compound  symmetry  functional  calculated Eg^dir [eV]
Hg3SbS4Cl  R3m, #160  r2SCAN+rVV10  1.90
KRb2Ge3Cl9  P21/m, #11  HSE06  4.58